First-principles data

We ran DFT (PBEsol) on a (100) film of InScZr (roughly 8 Å in thickness, outermost In sites occupied by Ga) and found that its average distance from each atom to its closest neighbor is 2.943 Å, its height difference Δz between the highest and lowest atoms is 6.683 Å and its substituent–host nearest-neighbor distance in the film is 2.861 Å.